Calculated properties

GeTiCSn (space group P3m1)
functional: PET-OMAD-S (machine-learned potential)
remark: without LO-TO splitting
maximum zone-center phonon frequency (no LO-TO splitting): 687 cm^-1

AlSc<sub>4</sub>Y<sub>3</sub>N<sub>8</sub> (space group Pm)
functional: PET-OMat-S (machine-learned potential)
remark: without LO-TO splitting
maximum zone-center phonon frequency (no LO-TO splitting): 651 cm^-1

GaAlPBi (space group Pmm2)
functional: PBE
remark: without LO-TO splitting
maximum zone-center phonon frequency (no LO-TO splitting): 364 cm^-1

ordered PbS<sub>0.5</sub>Se<sub>0.5</sub> (space group Pmmn), at 1.5 GPa
functional: rVV10
remark: without LO-TO splitting
maximum zone-center phonon frequency (no LO-TO splitting): 187 cm^-1

CuKH<sub>3</sub> (space group I4/mcm), +3% biaxial strain in the (001) plane, other dimensions held
functional: PBE
remark: without LO-TO splitting
maximum zone-center phonon frequency (no LO-TO splitting): 1564 cm^-1

purple plague (Al<sub>2</sub>Au), +1.6% uniaxial strain along [001]
functional: EAM (force field)
remark: without LO-TO splitting
maximum zone-center phonon frequency (no LO-TO splitting): 196 cm^-1

SnSi<sub>5</sub> (space group Imm2), -1% biaxial strain in the (001) plane
functional: GFN1-xTB (tight binding)
remark: without LO-TO splitting
maximum zone-center phonon frequency (no LO-TO splitting): 486 cm^-1

ordered CdGa<sub>0.5</sub>In<sub>1.5</sub>O<sub>4</sub> (space group R-3m)
functional: MACE-MPA-0 (machine-learned potential)
remark: without LO-TO splitting
maximum zone-center phonon frequency (no LO-TO splitting): 590 cm^-1